Simulation summary

TASK run on O vacancy with 2 N in place of 2 O beside it near the interface of amorphous Al2O3 on amorphous InGa3Zn2O8, at a depth of 0.3 Å in amorphous InGa3Zn2O8 from interface 1 (remark: one site in one model; the same calculation in HSE06 missed its lab check) finished: transition level above valence band of amorphous InGa3Zn2O8 (0/-2) = 2.63 eV
TASK run on oxygen vacancy near the a-HfO2/a-InGa3Zn2O8 interface, layer: amorphous InGa3Zn2O8, distance from interface 1: 2.5 Å, bonded atoms: 2 Ga + 1 In (remark: one site in one model; a metastable level in HSE06; the glass itself may hold the carrier; includes a wider rearrangement of the stack; not converged with the cell's size; a lower structure may be missing; the same calculation in HSE06 missed its lab check) finished: transition level above valence band of amorphous InGa3Zn2O8 (+2/+1) = 2.37 eV